DFT results

r2SCAN+rVV10 predicts that Ti4 cluster on Cu(111) (lowest in energy among the heaped or upright isomers) has a r_min(Ti-Ti) within the cluster of 2.54 Å, a closest contact with a surface Cu atom of 2.47 Å, a total Bader charge of the cluster of 1.98 e, a ms of the cluster (Hirshfeld, net) of 3.3 μ_B and an E_adh (vs. isolated cluster at its as-adsorbed geometry, positive if bound) of 7.84 eV. DFT (PBEsol) gives a supported Ti_3 cluster on bare c-TaN(100) with a distorted substrate (most favorable lying-down configuration) (remark: a soft, vacancy-free slab, unlike the real crystal) a r_min(Ti-Ti) within the cluster of 2.69 Å, a closest contact with a surface N atom of 1.91 Å, a total Bader charge of the cluster of 1.78 e, a ms of the cluster (Hirshfeld, net) of 0.8 μ_B and an E_adh (vs. isolated cluster at its as-adsorbed geometry, positive if bound) of 10.77 eV. r2SCAN+rVV10 predicts that a 6-atom Ti cluster on bare ZrN(100) (lowest flat-lying form) (remark: its magnetic state differs between methods) has a r_min(Ti-Ti) within the cluster of 2.72 Å, a closest contact with a surface N atom of 1.97 Å, a total Bader charge of the cluster of 1.86 e, a ms of the cluster (Hirshfeld, net) of 7.4 μ_B and an E_adh (vs. isolated cluster at its as-adsorbed geometry, positive if bound) of 17.25 eV. r2SCAN+rVV10 gives Ti_2 supported on non-terminated Si(100) with a p(2×2) buckled-dimer structure (most favorable lying-down configuration) (remark: may include a change of the surface itself; an atom lies within the surface; the flat form isn't level) a r_min(Ti-Ti) within the cluster of 2.76 Å, a closest contact with a surface Si atom of 2.58 Å, a total Bader charge of the cluster of 2.28 e, a ms of the cluster (Hirshfeld, net) of 1.0 μ_B and an E_adh (vs. isolated cluster at its as-adsorbed geometry, positive if bound) of 8.07 eV. r2SCAN+rVV10 predicts that a 2-atom Ti cluster on monolayer WS2 (lowest flat-lying form) has a r_min(Ti-Ti) within the cluster of 2.91 Å, a closest contact with a surface S atom of 2.26 Å, a total Bader charge of the cluster of 1.96 e, a ms of the cluster (Hirshfeld, net) of 1.1 μ_B and an E_adh (vs. isolated cluster at its as-adsorbed geometry, positive if bound) of 3.65 eV. DFT (PBEsol) gives a 4-atom Ti cluster on bare TiN(111), ending in Ti (lowest flat-lying form) (remark: includes a change of the slab's own moment; the slab's magnetism may be an artefact) a r_min(Ti-Ti) within the cluster of 2.70 Å, a closest contact with a surface Ti atom of 2.63 Å, a ms of the cluster (Hirshfeld, net) of 1.0 μ_B and an E_adh (vs. isolated cluster at its as-adsorbed geometry, positive if bound) of 13.29 eV. r2SCAN+rVV10 predicts that Ti_2 cluster on 1L-MoS2 (lowest in energy among the heaped or upright isomers) has a r_min(Ti-Ti) within the cluster of 2.68 Å, a closest contact with a surface S atom of 2.23 Å, a total Bader charge of the cluster of 1.23 e, a ms of the cluster (Hirshfeld, net) of 2.4 μ_B and an E_adh (vs. isolated cluster at its as-adsorbed geometry, positive if bound) of 2.47 eV. r2SCAN+rVV10 predicts that a cluster of 2 Ti atoms on a single layer of 1T-HfS2 (most favorable lying-down configuration) has a r_min(Ti-Ti) within the cluster of 3.23 Å, a closest contact with a surface S atom of 2.29 Å, a total Bader charge of the cluster of 2.39 e, a ms of the cluster (Hirshfeld, net) of 2.1 μ_B and an E_adh (vs. isolated cluster at its as-adsorbed geometry, positive if bound) of 6.95 eV. r2SCAN+rVV10 predicts that Ti_4 cluster on 1L-WSe2 (lowest in energy among the heaped or upright isomers) has a r_min(Ti-Ti) within the cluster of 2.57 Å, a closest contact with a surface Se atom of 2.41 Å, a total Bader charge of the cluster of 2.21 e, a ms of the cluster (Hirshfeld, net) of 2.2 μ_B and an E_adh (vs. isolated cluster at its as-adsorbed geometry, positive if bound) of 4.45 eV. DFT (PBEsol) predicts that a 4-atom Ti cluster on the bare (001) surface of tetragonal, β-Mo2N-type W2N (lowest in energy among the heaped or upright isomers) (remark: the surface is metastable, as it has a lower form) has a r_min(Ti-Ti) within the cluster of 2.64 Å, a closest contact with a surface N atom of 2.04 Å, a total Bader charge of the cluster of 2.03 e, a ms of the cluster (Hirshfeld, net) of 3.6 μ_B and an E_adh (vs. isolated cluster at its as-adsorbed geometry, positive if bound) of 10.96 eV. r2SCAN+rVV10 gives the TaC(100)-supported Ti_4 cluster (bare support) (most favorable lying-down configuration) (remark: its magnetic state differs between methods) a r_min(Ti-Ti) within the cluster of 2.82 Å, a closest contact with a surface C atom of 2.01 Å, a total Bader charge of the cluster of 2.50 e, a ms of the cluster (Hirshfeld, net) of 5.2 μ_B and an E_adh (vs. isolated cluster at its as-adsorbed geometry, positive if bound) of 12.96 eV. DFT (PBEsol) predicts that 4-atom titanium cluster on the (0001) surface of titanium (most favorable lying-down configuration) (remark: the program warned about an electronic state; the slab's magnetism may be an artefact) has a r_min(Ti-Ti) within the cluster of 2.64 Å, a closest contact with a surface Ti atom of 2.55 Å, a ms of the cluster (Hirshfeld, net) of 0.0 μ_B and an E_adh (vs. isolated cluster at its as-adsorbed geometry, positive if bound) of 13.39 eV. DFT (PBEsol) gives the RuO2(110)-supported Ti_3 cluster (bare support) (lowest-energy structure found, surface reactions included) (remark: it reacts with the surface, and a lower structure may well be missing; the slab's magnetism may be an artefact) a r_min(Ti-Ti) within the cluster of 3.08 Å, a closest contact with a surface O atom of 1.85 Å, a total Bader charge of the cluster of 5.71 e, a ms of the cluster (Hirshfeld, net) of 0.0 μ_B and an E_adh (vs. isolated cluster at its as-adsorbed geometry, positive if bound) of 24.75 eV. r2SCAN+rVV10 predicts that a cluster of 3 Ti atoms on graphene (most favorable lying-down configuration) has a r_min(Ti-Ti) within the cluster of 2.65 Å, a closest contact with a surface C atom of 2.30 Å, a total Bader charge of the cluster of 2.22 e, a ms of the cluster (Hirshfeld, net) of 0.9 μ_B and an E_adh (vs. isolated cluster at its as-adsorbed geometry, positive if bound) of 4.45 eV.